First-principles data

With r²SCAN+rVV10, we obtain for Tb7MnBr12 (R-3) a number of 5d electrons per terbium atom in filled states of 1.9, a terbium 5d band centre (filled states only, valence band top at zero) of -2.94 eV, a number of 3d electrons per manganese atom in filled states of 5.5, a manganese 3d band centre (filled states only, valence band top at zero) of -2.49 eV, a number of 4p electrons per bromine atom in filled states of 5.3 and a bromine 4p band centre (filled states only, valence band top at zero) of -5.21 eV.
With r²SCAN, we obtain for Cu$_5$AuZn$_4$ (#123) a bare plasma frequency ω$_{pl}$ of 8.38 eV, an RMS Fermi velocity of 11.8 ×10⁵ m/s, a ρλ of 8.46 ×10⁻¹⁶ Ω m², a minimum plasma frequency of 7.85 eV, a largest intraband plasma frequency of 8.64 eV and a ρ$_{0λ}$ along the best axis of 7.79 ×10⁻¹⁶ Ω m².
Calculations on TiNi$_6$Ge (#123) with r²SCAN yield a B$_0$ of 214 GPa.
Calculations on C$_3$H$_8$INO$_2$ (#14) with r²SCAN+rVV10 yield a hole effective mass along c of 4.1 m0 and a hole eff. mass (b direction) of 11 m0.